DFT results

one-shot HSE06 on r2SCAN+rVV10 orbitals and geometries gives a free-standing (001) film of 6 cation layers cut from θ (C2/m) Al2O3 (indexed on a 11.8 × 2.9 × 5.6 Å cell, 2×1 cell, with 2 × (O replaced by NH) on each face per 34 Å² cell) (remark: not checked against measurements; sensitive to the arrangement of H; the k-mesh can miss a band edge) an electron affinity from the bulk CBM, averaged over both surfaces of 1.16 eV.
one-shot HSE06 on r2SCAN+rVV10 orbitals and geometries predicts that a substrate-free SnO2 film (tetragonal rutile, P42/mnm) with (101) orientation and 6 layers of cations (surface oxygen replaced by chlorine (2 Cl per O), 1 O exchanged per side per 27 Å²) (remark: not checked against measurements; a one-shot gap may be too wide; the k-mesh can miss a band edge) has an electron affinity from the bulk CBM, averaged over both surfaces of 6.46 eV.
r2SCAN+rVV10 gives a free-standing (110) film of 12 cation layers cut from zinc blende (F-43m) AlN (orientation given in the axes of a 4.4 × 4.4 × 4.4 Å cell, both faces clean) (remark: not checked against measurements; the k-mesh can miss a band edge) an electron affinity from the bulk CBM, averaged over both surfaces of 2.55 eV.
HSE06 on r2SCAN+rVV10 geometries predicts that an isolated slab with 6 metal-atom layers built from bulk ferroelectric Pca21 Hf0.5Zr0.5O2 in the (100) orientation (P ∥ c, alternating Hf/Zr planes, ε_biaxial = +1.5%, clean) (remark: not checked against measurements; it may have no barrier to the lower form; only metastable; the k-mesh can miss a band edge) has a χ (bulk CBM, P⁺ surface) of 2.97 eV and a depth of the bulk conduction band minimum below the vacuum level of the negative polar face of 3.14 eV.
one-shot HSE06 on r2SCAN+rVV10 orbitals and geometries predicts that a free-standing (110) film of 12 cation layers cut from rock salt (Fm-3m) GaN (bare) (remark: not checked against measurements; it may have no barrier to the lower form; only metastable; the k-mesh can miss a band edge) has an electron affinity from the bulk CBM, averaged over both surfaces of 4.33 eV.
HSE06 on r2SCAN+rVV10 geometries gives a freestanding ZrO2 membrane with (112) faces and 3 cation layers, derived from the tetragonal P42/nmc polymorph (Miller indices referred to a 3.6 × 3.6 × 5.2 Å cell, clean surface, symmetry-constrained) (remark: not checked against measurements; keeps its phase only while its symmetry is held; the k-mesh can miss a band edge) an electron affinity from the bulk CBM, averaged over both surfaces of 1.47 eV.
one-shot HSE06 on r2SCAN+rVV10 orbitals and geometries gives a free-standing (100) film of 8 cation layers cut from rutile (P42/mnm) TiO2 (bare) (remark: not checked against measurements; one-shot gaps come out too wide in this compound; the k-mesh can miss a band edge) an electron affinity E_vac − EC (avg. of both sides) of 4.49 eV and a computed Eg (counting any surface states) of 4.03 eV.
one-shot HSE06 on r2SCAN+rVV10 orbitals and geometries predicts that a free-standing (001) slab of antipolar orthorhombic (Pbca) HfO2 with 6 cation layers (indices based on a 10.0 × 5.2 × 5.0 Å unit cell, +3% in-plane biaxial strain, no adsorbates) (remark: not checked against measurements; the k-mesh can miss a band edge) has an electron affinity from the bulk CBM, averaged over both surfaces of 3.20 eV.
r2SCAN+rVV10 predicts that the 3-cation-layer free-standing (0001) slab of hexagonal wurtzite ZnO (P63mc) ((2×2) cell, F⁻(ads) on the + face, H⁺(ads) on the − face, 2 of each per 36 Å²) (remark: not checked against measurements; sensitive to the arrangement of H; the k-mesh can miss a band edge) has a χ (bulk CBM, P⁺ surface) of 5.58 eV and a depth of the bulk conduction band minimum below the vacuum level of the negative polar face of 3.81 eV.
r2SCAN+rVV10 gives a substrate-free GeO2 film (tetragonal rutile, P42/mnm) with (001) orientation and 16 layers of cations (nothing adsorbed on either face) (remark: not checked against measurements; the k-mesh can miss a band edge) an electron affinity from the bulk CBM, averaged over both surfaces of 4.66 eV.